{"formula": "Cu(111) (bare) versus SiOCH, represented by methylated amorphous SiO2 with 2.8 Si–CH3 and 1.4 OH per nm²", "case": "initial uptake of bis(ethylcyclopentadienyl)ruthenium after the inhibitor pyrrole (100 Pa; a layer with a one-molecule gap in each cell wherever it stays), precursor partial pressure 10 Pa", "xc": "transition-state theory on rev-vdW-DF2//r2SCAN+rVV10 (no better than guessing on published processes)", "remark": "this method missed its lab check on sticking probabilities; first steps on ideal surfaces, not a film's selectivity; one patch of a glass that a learned potential made; the limits are for a further step that takes 1 s or no time; the slab may have a lower form; this approach missed its lab check on selectivity; uptake on Cu(111) is rough; uptake on SiOCH may be too high", "lower limit of log10 r_uptake(Cu(111)) − log10 r_uptake(SiOCH) at 150 °C": 12.1, "lower limit of log10 r_uptake(Cu(111)) − log10 r_uptake(SiOCH) at 250 °C": 11.2, "lower limit of log10 r_uptake(Cu(111)) − log10 r_uptake(SiOCH) at 350 °C": 8.9, "upper limit of the common logarithm of the uptake rate on Cu(111) divided by that on SiOCH, 150 °C": 17.2, "upper limit of the common logarithm of the uptake rate on Cu(111) divided by that on SiOCH, 250 °C": 13.0, "upper limit of the common logarithm of the uptake rate on Cu(111) divided by that on SiOCH, 350 °C": 10.4}